Relaxed structures from a DFT study of interstitial H near the interface of GeO2 on Ge(001)

They can include metastable forms and reference structures, such as a clean host or a free molecule. Learned potentials proposed many of the starting structures, and made any amorphous part.

A periodic cell (Ge124H7O63, charge -1), relaxed in r2SCAN:
194
Lattice="11.3532 0 0 0 11.3532 0 0.4811 -0.3806 28.5721" pbc="T T T"
O 10.821 10.386 -0.002
H 4.331 9.233 0.116
O 5.039 5 0.173
H 0.047 11.159 0.229
Ge 1.558 2.846 0.281
O 5.806 0.515 0.572
O 3.347 2.771 0.666
O 8.72 8.338 0.848
H 11.016 5.467 1.073
Ge 7.181 1.381 1.333
Ge 2.058 7.448 1.329
Ge 4.302 4.032 1.468
Ge 3.796 9.287 1.544
Ge 7.482 7.228 1.646
Ge 9.848 9.508 1.578
Ge 10.131 4.362 1.665
Ge 2.704 0.003 2.477
Ge 0.264 2.642 2.602
Ge 2.922 5.58 2.749
Ge 8.594 11.273 2.737
Ge 0.268 8.351 2.802
Ge 5.712 8.418 2.834
Ge 5.841 2.756 2.856
Ge 8.655 5.637 3.049
Ge 4.334 1.17 4.065
Ge 10.124 1.331 4.114
Ge 1.489 4.135 4.155
Ge 4.401 6.896 4.242
Ge 1.627 9.899 4.185
Ge 7.17 9.861 4.2
Ge 7.213 4.147 4.318
Ge 10.173 7.016 4.318
Ge 2.997 2.706 5.502
Ge 5.791 -0.069 5.623
Ge 8.687 2.685 5.61
Ge 2.967 8.378 5.601
Ge 8.663 8.463 5.605
Ge 0.116 11.225 5.584
Ge 0.197 5.542 5.686
Ge 5.779 5.523 5.713
Ge 1.554 1.323 6.963
Ge 7.246 1.301 7.048
Ge 10.081 4.125 7.042
Ge 7.243 7.01 7.013
Ge 4.4 9.806 7.013
Ge 4.351 4.08 7.059
Ge 1.595 6.973 7.085
Ge 10.063 9.853 7.061
Ge 2.963 -0.106 8.387
Ge 0.164 2.713 8.443
Ge 8.651 5.574 8.416
Ge 11.488 8.396 8.45
Ge 8.65 -0.101 8.492
Ge 5.818 2.704 8.459
Ge 2.986 5.535 8.497
Ge 5.827 8.41 8.45
Ge 4.375 1.283 9.847
Ge 7.241 4.164 9.837
Ge 1.577 9.824 9.831
Ge 10.104 1.308 9.886
Ge 1.558 4.117 9.905
Ge 4.429 6.974 9.881
Ge 10.06 6.969 9.864
Ge 7.228 9.819 9.9
Ge 8.685 2.782 11.247
Ge 5.76 -0.126 11.284
Ge 11.536 -0.139 11.275
Ge 2.999 2.696 11.31
Ge 5.834 5.54 11.297
Ge 11.476 5.552 11.285
Ge 3.003 8.427 11.261
Ge 8.652 8.383 11.302
Ge 7.187 1.385 12.576
Ge 1.571 6.998 12.638
Ge 1.61 1.239 12.725
Ge 4.406 4.141 12.734
Ge 10.086 4.15 12.748
Ge 7.224 6.958 12.728
Ge 10.117 9.798 12.684
Ge 4.37 9.823 12.771
Ge 8.616 -0.043 13.885
Ge 5.836 2.715 14.146
Ge 11.555 2.673 14.085
Ge 2.95 5.592 14.083
Ge 5.774 8.36 14.147
Ge 11.568 8.373 14.131
Ge 8.667 5.593 14.168
Ge 2.979 -0.131 14.277
Ge 7.309 9.851 15.313
Ge 10.055 1.232 15.375
Ge 1.613 4.108 15.494
Ge 7.25 4.154 15.571
Ge 4.266 7.006 15.613
Ge 10.168 6.953 15.576
Ge 4.506 1.256 15.653
Ge 1.547 9.758 15.729
Ge 9.161 8.941 16.579
Ge 10.888 10.756 16.731
Ge 8.936 2.864 16.784
Ge 3.325 3.03 16.918
Ge 11.341 5.248 16.899
Ge 5.633 5.451 16.882
Ge 6.018 11.121 16.894
O 10.083 4.078 17.334
Ge 2.945 8.375 17.273
O 4.489 4.24 17.53
H 6.895 0.606 17.821
H 0.574 5.599 18.247
O 6.376 6.436 18.18
O 8.405 8.839 18.2
O 8.474 2.131 18.342
O 10.822 0.144 18.366
O 2.507 2.474 18.398
Ge 4.691 9.713 18.372
O 2.101 7.388 18.573
O 3.947 11.08 19.236
O 10.674 7.474 19.349
O 6.769 3.908 19.551
O 5.508 8.752 19.639
Ge 6.36 7.229 19.742
Ge 9.205 8.398 19.683
O 1.13 9.694 19.677
Ge 8.265 3.006 19.828
Ge 0.968 7.958 19.791
Ge 11.114 10.763 19.913
Ge 2.63 2.967 20.065
O 9.66 3.978 20.206
O 3.86 4.185 20.269
O 1.148 3.754 20.518
O 7.96 7.47 20.462
O 9.747 9.836 20.539
Ge 5.522 4.415 20.695
Ge 3.99 0.219 20.895
O 5.651 6.139 20.933
O 11.591 0.686 20.97
O 2.924 1.581 21.082
O 8.05 1.906 21.168
O 5.624 0.68 21.318
Ge 10.974 3.852 21.346
O 1.267 7.526 21.459
O 3.509 10.22 21.879
Ge 6.568 1.918 22.102
O 5.886 3.531 22.16
O 10.894 5.376 22.155
O 10.711 2.667 22.602
O 5.689 8.401 22.552
Ge 11.378 1.055 22.661
Ge 0.462 6.694 22.785
Ge 4.436 9.494 23.162
O 10.329 -0.153 23.322
O 1.47 1.035 23.639
O 3.415 3.047 23.584
O 10.51 7.55 23.637
O 6.952 1.564 23.748
O 7.733 6.423 23.667
Ge 6.149 7.188 23.761
O 1.756 6.224 23.867
H 3.978 3.706 24.009
O 4.713 6.152 23.998
O 3.245 8.622 24.097
O 5.043 10.837 24.108
O 7.976 10.417 24.509
Ge 6.574 0.108 24.631
Ge 2.199 2.313 24.586
Ge 9.268 6.693 24.58
Ge 3.21 6.937 24.565
Ge 9.529 -0.174 24.882
O 0.98 3.497 24.957
O 10.027 5.189 25.059
O 6.112 8.296 25.132
H 9.449 1.183 25.547
O 10.269 9.987 25.929
O 3.006 1.564 25.953
Ge 11.21 4.303 26.014
O 8.801 7.632 25.987
O 1.743 10.305 26.226
O 6.491 0.641 26.291
O 3.074 6.726 26.293
Ge 7.16 8.019 26.493
Ge 11.659 9.536 26.811
O 10.375 3.016 26.861
O 0.487 7.83 26.869
Ge 2.795 0.151 26.964
O 0.775 5.213 27.189
O 6.452 6.59 27.174
O 4.278 10.643 27.281
Ge 1.73 6.675 27.464
O 7.015 9.439 27.493
Ge 5.997 10.887 27.549
O 8.118 4.351 27.67
Ge 9.353 3.254 28.302
O 1.9 0.64 28.38
Ge 7.012 5.493 28.431
O 8.603 1.655 28.542

A periodic cell (Ge124H7O63, net moment 1 μB), relaxed in r2SCAN:
194
Lattice="11.3532 0 0 0 11.3532 0 0.4811 -0.3806 28.5721" pbc="T T T"
O 4.976 4.758 0.068
H 4.319 9.303 0.068
O 5.854 0.554 0.585
O 3.154 2.779 0.815
O 8.507 8.121 0.862
H 11.168 5.414 1.073
Ge 9.73 9.381 1.234
Ge 2.008 7.429 1.33
Ge 7.263 1.344 1.352
Ge 1.974 1.597 1.432
Ge 4.274 3.988 1.503
Ge 3.853 9.145 1.499
Ge 10.185 4.349 1.555
Ge 7.374 7.013 1.715
Ge 2.938 5.599 2.745
Ge 0.172 8.388 2.698
Ge 3.047 11.142 2.729
Ge 8.63 11.122 2.657
Ge 0.168 2.703 2.751
Ge 5.918 2.76 2.835
Ge 5.705 8.321 2.887
Ge 8.728 5.548 3.066
Ge 10.062 1.22 4.102
Ge 4.487 1.234 4.167
Ge 1.549 4.155 4.189
Ge 1.518 9.848 4.181
Ge 7.18 9.829 4.179
Ge 7.249 4.123 4.349
Ge 4.372 6.873 4.3
Ge 10.207 7.014 4.29
Ge 3.02 2.699 5.544
Ge 8.707 2.65 5.622
Ge 2.954 8.392 5.609
Ge 8.671 8.434 5.583
Ge 0.112 11.233 5.611
Ge 0.195 5.537 5.692
Ge 5.808 5.521 5.729
Ge 5.843 11.223 5.668
Ge 1.571 1.31 6.984
Ge 7.269 7.004 7.026
Ge 4.399 9.792 7.038
Ge 7.281 1.273 7.072
Ge 4.392 4.077 7.081
Ge 10.099 4.103 7.05
Ge 1.595 6.97 7.086
Ge 10.064 9.822 7.059
Ge 8.671 5.56 8.422
Ge 2.977 11.239 8.411
Ge 0.185 2.707 8.458
Ge 5.849 2.687 8.473
Ge 3.008 5.541 8.496
Ge 5.845 8.396 8.46
Ge 11.494 8.385 8.46
Ge 8.678 11.228 8.511
Ge 7.265 4.156 9.848
Ge 1.588 9.813 9.842
Ge 4.394 1.278 9.859
Ge 10.129 1.298 9.896
Ge 1.578 4.121 9.909
Ge 4.45 6.967 9.893
Ge 10.072 6.958 9.875
Ge 7.242 9.809 9.913
Ge 0.201 -0.145 11.288
Ge 5.779 -0.13 11.294
Ge 3.023 2.703 11.314
Ge 8.711 2.776 11.254
Ge 5.854 5.533 11.305
Ge 11.498 5.553 11.294
Ge 3.022 8.421 11.27
Ge 8.668 8.376 11.311
Ge 7.208 1.384 12.577
Ge 1.631 1.243 12.726
Ge 4.428 4.14 12.745
Ge 1.592 6.997 12.652
Ge 7.24 6.957 12.735
Ge 10.135 9.792 12.692
Ge 10.108 4.15 12.754
Ge 4.387 9.82 12.778
Ge 8.632 -0.048 13.884
Ge 5.865 2.716 14.148
Ge 11.58 2.678 14.09
Ge 2.976 5.595 14.096
Ge 0.237 8.377 14.142
Ge 8.689 5.598 14.169
Ge 5.791 8.359 14.155
Ge 3 -0.126 14.28
Ge 7.328 9.852 15.317
Ge 10.07 1.233 15.362
Ge 1.639 4.111 15.502
Ge 4.539 1.254 15.648
Ge 7.27 4.165 15.571
Ge 4.285 7.015 15.629
Ge 10.186 6.958 15.582
Ge 1.566 9.772 15.738
Ge 9.179 8.948 16.586
Ge 10.901 10.771 16.733
Ge 8.956 2.868 16.77
Ge 3.364 3.028 16.907
Ge 11.364 5.256 16.901
Ge 5.659 5.462 16.895
Ge 6.044 11.122 16.902
O 10.125 4.062 17.31
Ge 2.969 8.402 17.287
O 4.51 4.251 17.526
H 6.93 0.619 17.808
H 0.585 5.626 18.248
O 6.403 6.438 18.195
O 8.413 8.859 18.199
O 10.808 0.192 18.348
O 8.463 2.14 18.317
O 2.589 2.433 18.386
Ge 4.723 9.722 18.395
O 2.115 7.438 18.59
O 10.699 7.533 19.331
O 3.975 11.082 19.255
O 6.758 3.903 19.55
O 1.136 9.777 19.641
Ge 9.222 8.437 19.687
O 5.522 8.745 19.656
Ge 8.266 3.019 19.804
Ge 6.389 7.23 19.76
Ge 0.98 8.042 19.792
Ge 11.111 10.832 19.905
Ge 2.655 2.977 20.041
O 9.655 4.011 20.127
O 3.876 4.199 20.287
O 1.155 3.787 20.374
O 7.988 7.496 20.47
O 9.759 9.883 20.53
Ge 5.539 4.415 20.719
Ge 4.001 0.246 20.908
O 11.583 0.772 20.949
O 5.69 6.139 20.958
O 2.917 1.596 21.075
O 8.082 1.926 21.154
Ge 11.003 3.942 21.229
O 5.64 0.687 21.333
O 1.256 7.681 21.483
O 3.499 10.274 21.918
O 10.92 5.5 21.953
Ge 6.611 1.912 22.104
O 5.904 3.517 22.18
Ge 11.28 1.174 22.625
O 10.792 2.843 22.56
O 5.664 8.428 22.596
Ge 0.407 6.782 22.736
O 10.016 0.119 23.131
Ge 4.412 9.527 23.195
O 3.349 2.959 23.531
O 10.383 7.558 23.536
O 7.019 1.516 23.736
O 7.655 6.412 23.693
O 1.257 1.065 23.765
Ge 6.077 7.183 23.784
H 3.912 3.643 23.913
O 1.648 6.312 23.882
O 4.625 6.156 23.972
O 3.206 8.653 24.105
O 5.05 10.831 24.178
Ge 3.142 6.966 24.547
O 7.97 10.307 24.524
Ge 6.62 0.071 24.623
Ge 2.117 2.349 24.599
Ge 9.202 6.728 24.556
Ge 9.573 -0.319 24.767
O 1.059 3.678 24.976
O 9.999 5.237 25.022
O 6.022 8.225 25.207
O 10.655 9.734 25.213
H 9.559 0.845 25.736
O 2.926 1.701 26.02
Ge 11.197 4.392 25.985
O 8.75 7.645 25.995
O 1.905 10.382 26.146
O 6.563 0.638 26.279
O 3.015 6.752 26.28
Ge 7.11 7.979 26.543
Ge 11.715 9.695 26.577
O 10.404 3.048 26.799
Ge 2.816 0.256 26.976
O 0.542 8.05 27.099
O 0.65 5.344 27.22
O 6.412 6.572 27.292
O 4.299 10.825 27.435
Ge 1.697 6.753 27.464
O 6.965 9.42 27.524
Ge 6.046 10.931 27.555
O 8.115 4.328 27.657
O 10.931 10.64 27.852
H 11.602 -0.1 28.22
Ge 9.373 3.231 28.226
O 1.86 0.585 28.435
Ge 6.92 5.354 28.453
O 8.659 1.647 28.558

A periodic cell (Ge124H7O63, charge +1), relaxed in r2SCAN:
194
Lattice="11.3532 0 0 0 11.3532 0 0.4811 -0.3806 28.5721" pbc="T T T"
O 8.38 1.891 0.008
O 4.891 4.953 0.13
H 4.337 9.265 0.052
O 5.821 0.579 0.53
O 3.155 2.817 0.804
O 8.569 8.236 0.752
H 11.2 5.418 1.019
Ge 2.04 7.413 1.29
Ge 9.755 9.477 1.275
Ge 7.177 1.249 1.43
Ge 1.978 1.635 1.443
Ge 4.243 4.04 1.503
Ge 3.858 9.153 1.482
Ge 10.239 4.383 1.598
Ge 7.455 7.114 1.632
Ge 0.206 8.407 2.626
Ge 8.626 11.114 2.727
Ge 3.062 11.168 2.704
Ge 0.202 2.719 2.785
Ge 5.914 2.824 2.813
Ge 2.926 5.619 2.778
Ge 5.728 8.334 2.847
Ge 8.741 5.619 3.029
Ge 4.499 1.254 4.15
Ge 10.072 1.257 4.117
Ge 1.524 9.878 4.145
Ge 1.547 4.19 4.226
Ge 7.163 9.811 4.211
Ge 7.276 4.171 4.318
Ge 4.396 6.894 4.283
Ge 10.226 7.069 4.26
Ge 3.032 2.719 5.544
Ge 8.708 2.687 5.616
Ge 2.961 8.417 5.58
Ge 8.682 8.443 5.596
Ge 0.121 11.244 5.603
Ge 5.817 5.537 5.717
Ge 0.194 5.591 5.692
Ge 5.849 11.255 5.668
Ge 1.578 1.325 6.977
Ge 10.103 4.14 7.041
Ge 7.274 7.011 7.027
Ge 4.396 9.818 7.023
Ge 7.287 1.302 7.069
Ge 4.404 4.095 7.077
Ge 1.611 7.003 7.08
Ge 10.072 9.841 7.059
Ge 2.979 -0.099 8.408
Ge 0.188 2.731 8.443
Ge 8.671 5.573 8.428
Ge 5.842 8.415 8.445
Ge 8.683 -0.103 8.504
Ge 5.851 2.705 8.475
Ge 3.014 5.56 8.488
Ge 0.15 8.405 8.459
Ge 1.591 9.831 9.843
Ge 4.395 1.292 9.856
Ge 10.132 1.319 9.888
Ge 1.582 4.137 9.899
Ge 7.265 4.169 9.852
Ge 4.453 6.985 9.887
Ge 10.077 6.975 9.87
Ge 7.241 9.827 9.901
Ge 0.201 -0.128 11.282
Ge 5.777 -0.119 11.289
Ge 3.02 2.716 11.309
Ge 8.708 2.785 11.254
Ge 5.852 5.547 11.302
Ge 11.497 5.562 11.286
Ge 3.023 8.434 11.265
Ge 8.665 8.39 11.302
Ge 7.203 1.393 12.579
Ge 1.592 7.004 12.641
Ge 1.63 1.254 12.723
Ge 4.425 4.152 12.742
Ge 10.106 4.158 12.748
Ge 7.241 6.968 12.73
Ge 10.132 9.807 12.684
Ge 4.387 9.831 12.775
Ge 8.627 -0.037 13.884
Ge 11.573 2.683 14.085
Ge 2.969 5.602 14.088
Ge 11.587 8.382 14.126
Ge 5.854 2.722 14.151
Ge 8.684 5.601 14.165
Ge 5.788 8.364 14.15
Ge 2.997 -0.119 14.277
Ge 7.322 9.858 15.311
Ge 10.066 1.242 15.365
Ge 1.631 4.116 15.492
Ge 7.264 4.168 15.572
Ge 4.281 7.016 15.621
Ge 10.188 6.96 15.569
Ge 4.527 1.26 15.659
Ge 1.563 9.77 15.723
Ge 9.172 8.942 16.571
Ge 10.896 10.762 16.714
Ge 8.951 2.874 16.779
Ge 3.339 3.035 16.916
Ge 11.359 5.257 16.896
Ge 5.645 5.459 16.893
Ge 6.037 11.123 16.901
O 10.108 4.081 17.318
Ge 2.961 8.397 17.277
O 4.498 4.248 17.527
H 6.922 0.618 17.811
H 0.591 5.617 18.241
O 6.376 6.439 18.192
O 8.409 8.827 18.182
O 10.82 0.159 18.336
O 8.467 2.149 18.33
O 2.518 2.482 18.389
Ge 4.712 9.722 18.389
O 2.105 7.412 18.562
O 3.968 -0.257 19.236
O 10.683 7.483 19.34
O 6.748 3.906 19.558
Ge 9.208 8.4 19.672
O 5.506 8.747 19.655
O 1.128 9.722 19.662
Ge 8.254 3.021 19.818
Ge 6.364 7.226 19.759
Ge 0.971 7.985 19.78
Ge 11.102 10.782 19.887
Ge 2.622 2.984 20.056
O 9.642 4.01 20.175
O 3.857 4.193 20.29
O 1.14 3.79 20.479
O 7.967 7.476 20.463
O 9.743 9.848 20.511
Ge 5.52 4.415 20.72
Ge 3.98 0.243 20.895
O 11.554 0.722 20.935
O 5.666 6.14 20.961
O 2.891 1.588 21.068
O 8.051 1.913 21.154
Ge 10.965 3.891 21.303
O 5.612 0.677 21.354
O 1.272 7.555 21.453
O 3.486 10.251 21.883
Ge 6.582 1.913 22.104
O 10.881 5.403 22.135
O 5.883 3.519 22.183
Ge 11.259 1.078 22.615
O 10.702 2.726 22.574
O 5.674 8.431 22.58
Ge 0.427 6.735 22.756
O 10.073 -0.046 23.177
Ge 4.405 9.519 23.161
O 3.424 2.812 23.61
O 10.447 7.579 23.577
O 1.278 0.962 23.7
O 7.005 1.516 23.739
O 7.688 6.435 23.698
Ge 6.096 7.189 23.767
O 1.674 6.283 23.91
H 3.919 3.547 23.991
O 4.646 6.163 23.971
O 3.203 8.658 24.092
O 5.019 10.825 24.16
Ge 3.164 6.974 24.546
Ge 6.575 0.078 24.616
Ge 2.104 2.226 24.578
Ge 9.236 6.753 24.561
O 7.933 10.321 24.577
Ge 9.534 -0.308 24.817
O 1.006 3.558 24.854
O 10.008 5.272 25.124
O 6.021 8.236 25.19
O 10.524 9.795 25.514
H 9.499 0.954 25.66
Ge 11.262 4.354 25.925
O 2.775 1.523 26.034
O 8.77 7.687 25.985
O 6.476 0.621 26.285
O 3.049 6.795 26.287
Ge 7.121 7.989 26.507
O 1.703 10.163 26.525
O 10.386 3.053 26.764
Ge 11.493 9.485 26.904
Ge 2.648 0.153 27.086
O 11.745 7.775 27.096
O 0.846 5.142 27.184
O 6.513 6.491 27.169
Ge 1.725 6.661 27.446
O 6.894 9.396 27.535
O 4.195 10.786 27.484
Ge 5.937 10.888 27.526
O 7.938 4.038 27.833
Ge 9.466 3.305 28.228
H 9.531 0.829 28.381
Ge 6.923 5.373 28.449
O 10.651 10.042 28.369
O 1.757 0.649 28.514

A periodic cell (Ge124H7O63, net moment 1 μB), relaxed in r2SCAN:
194
Lattice="11.3532 0 0 0 11.3532 0 0.4811 -0.3806 28.5721" pbc="T T T"
H 4.325 9.336 0.084
O 4.945 4.874 0.152
O 5.721 0.571 0.544
O 3.146 2.84 0.833
O 8.578 8.199 0.788
H 11.163 5.343 1.024
H 10.422 1.301 1.119
Ge 7.141 1.371 1.291
Ge 2.03 7.415 1.309
Ge 9.732 9.475 1.305
Ge 2.009 1.599 1.41
Ge 10.106 4.349 1.49
Ge 3.857 9.167 1.512
Ge 4.222 4.065 1.553
Ge 7.453 7.087 1.665
Ge 11.111 2.254 2.153
Ge 0.183 8.406 2.663
Ge 8.521 11.164 2.667
Ge 5.878 2.792 2.848
Ge 2.825 5.594 2.842
Ge 3.082 11.182 2.762
Ge 5.713 8.313 2.872
Ge 8.754 5.589 3.055
Ge 1.31 4.01 4.04
Ge 10.01 1.231 4.089
Ge 4.479 1.278 4.21
Ge 7.139 9.828 4.172
Ge 1.515 9.882 4.159
Ge 7.249 4.162 4.321
Ge 4.359 6.873 4.273
Ge 10.233 7.045 4.287
Ge 2.96 2.797 5.499
Ge 8.721 2.702 5.62
Ge 2.954 8.417 5.596
Ge 8.671 8.455 5.581
Ge 0.103 11.27 5.597
Ge 5.796 5.539 5.724
Ge 0.261 5.56 5.66
Ge 5.851 11.253 5.688
Ge 1.579 1.352 6.954
Ge 10.119 4.175 7.024
Ge 7.263 7.022 7.013
Ge 4.39 9.823 7.028
Ge 10.064 9.853 7.045
Ge 7.294 1.313 7.065
Ge 4.378 4.087 7.065
Ge 1.594 7.003 7.083
Ge 2.965 -0.081 8.406
Ge 0.177 2.737 8.44
Ge 8.669 5.588 8.424
Ge 8.681 -0.098 8.514
Ge 5.846 2.716 8.475
Ge 3.009 5.565 8.494
Ge 0.142 8.422 8.464
Ge 5.835 8.416 8.455
Ge 7.264 4.181 9.846
Ge 1.584 9.845 9.842
Ge 4.391 1.3 9.851
Ge 10.13 1.329 9.889
Ge 1.574 4.141 9.895
Ge 4.444 6.989 9.891
Ge 10.071 6.989 9.868
Ge 7.236 9.832 9.901
Ge 0.197 -0.115 11.294
Ge 5.771 -0.112 11.297
Ge 3.015 2.721 11.316
Ge 8.704 2.796 11.261
Ge 5.851 5.556 11.311
Ge 11.493 5.572 11.292
Ge 3.016 8.443 11.275
Ge 8.661 8.399 11.315
Ge 7.202 1.398 12.58
Ge 1.586 7.012 12.646
Ge 1.63 1.26 12.733
Ge 4.422 4.157 12.743
Ge 7.236 6.977 12.738
Ge 10.133 9.814 12.69
Ge 10.105 4.166 12.753
Ge 4.381 9.838 12.781
Ge 8.626 -0.031 13.898
Ge 11.574 2.694 14.101
Ge 2.966 5.606 14.1
Ge 11.586 8.389 14.142
Ge 5.854 2.727 14.157
Ge 8.683 5.609 14.177
Ge 5.782 8.372 14.165
Ge 2.994 -0.113 14.294
Ge 7.316 9.866 15.324
Ge 10.068 1.249 15.375
Ge 1.629 4.125 15.509
Ge 7.261 4.174 15.573
Ge 4.271 7.024 15.63
Ge 10.183 6.97 15.58
Ge 4.527 1.269 15.665
Ge 1.559 9.777 15.742
Ge 9.167 8.951 16.588
Ge 10.89 10.772 16.736
Ge 8.948 2.882 16.786
Ge 6.033 -0.22 16.914
Ge 3.341 3.041 16.934
Ge 11.357 5.27 16.914
Ge 5.644 5.467 16.897
O 10.102 4.093 17.321
Ge 2.954 8.399 17.302
O 4.499 4.258 17.538
H 6.919 0.624 17.826
O 6.384 6.459 18.18
O 8.409 8.834 18.2
O 8.469 2.155 18.333
H 0.583 5.625 18.263
O 10.804 0.164 18.358
O 2.529 2.465 18.399
Ge 4.71 9.726 18.399
O 2.103 7.427 18.597
O 3.958 11.09 19.245
O 10.688 7.499 19.349
O 6.768 3.924 19.555
Ge 9.208 8.402 19.692
O 5.522 8.757 19.655
O 1.117 9.741 19.68
Ge 8.268 3.027 19.826
Ge 6.366 7.228 19.759
Ge 0.969 8.004 19.819
Ge 11.087 10.796 19.916
Ge 2.625 2.957 20.074
O 9.663 4.003 20.178
O 3.868 4.159 20.287
O 1.145 3.769 20.476
O 7.969 7.462 20.465
O 9.729 9.852 20.533
Ge 5.526 4.411 20.715
Ge 3.987 0.225 20.911
O 5.639 6.14 20.934
O 11.519 0.743 20.957
O 2.879 1.557 21.081
O 8.061 1.913 21.152
O 5.619 0.71 21.307
Ge 10.98 3.892 21.32
O 1.261 7.597 21.492
O 3.526 10.208 21.876
Ge 6.59 1.918 22.103
O 10.907 5.433 22.09
O 5.905 3.532 22.179
O 10.717 2.743 22.6
O 5.712 8.402 22.585
Ge 11.275 1.091 22.653
Ge 0.446 6.731 22.796
O 10.111 -0.036 23.241
Ge 4.446 9.492 23.172
O 3.427 2.855 23.619
O 10.467 7.563 23.624
O 1.341 0.964 23.664
O 7.008 1.535 23.733
O 7.731 6.42 23.71
Ge 6.146 7.183 23.796
O 1.735 6.247 23.881
H 3.952 3.549 24.037
O 4.704 6.149 23.993
O 3.254 8.628 24.112
O 5.051 10.845 24.1
Ge 6.59 0.097 24.623
Ge 2.141 2.207 24.601
Ge 9.266 6.71 24.615
Ge 3.207 6.94 24.564
O 7.947 10.347 24.569
Ge 9.544 -0.299 24.883
O 1.002 3.485 24.922
O 10.094 5.234 25.068
O 6.082 8.258 25.191
O 10.439 9.736 25.573
H 9.527 0.957 25.729
O 2.857 1.458 26.008
Ge 11.246 4.286 25.99
O 8.757 7.558 26.072
O 6.481 0.67 26.272
O 3.092 6.702 26.294
O 1.685 10.146 26.373
Ge 7.128 8.01 26.557
O 10.323 3.018 26.787
O 11.805 7.695 26.901
Ge 11.53 9.415 26.872
Ge 2.745 0.025 26.987
O 0.872 5.078 27.216
O 4.289 10.588 27.226
O 6.339 6.67 27.343
Ge 1.739 6.61 27.438
O 7.024 9.471 27.512
Ge 5.986 10.904 27.511
O 7.998 4.368 27.551
Ge 9.249 3.284 28.169
Ge 6.901 5.424 28.442
O 10.826 9.888 28.41
O 1.984 0.425 28.491
O 8.489 1.708 28.495
